Simulation summary

formula  system  theory  remark  reaction energy [eV]  reaction energy (to the product, at the best site found) [eV]
otherwise clean GaN(10-10)  reaction SiH3* → SiH2* + H* (decomposition of an adsorbed fragment; the group's H moves to a surface Ga atom that is three or more bonds from its site, and its Si atom bonds to a surface N atom that is two bonds from its site) at two bonded surface atoms (Ga-H and N-SiH3), 1.32 nm² cell  HSE06-D3(BJ)//r²SCAN+rVV10  not checked against measurements  0.64  -0.55